Computed values

* CrAlF6 (P-31c): r2SCAN+U number of electrons in occupied 3p states per Al atom 0.5, occupied Al 3p band center relative to the valence band maximum -5.03 eV, number of electrons in occupied 3d states per Cr atom 3.8, occupied Cr 3d band center relative to the valence band maximum -1.91 eV, number of electrons in occupied 2p states per F atom 5.6, occupied F 2p band center relative to the valence band maximum -3.55 eV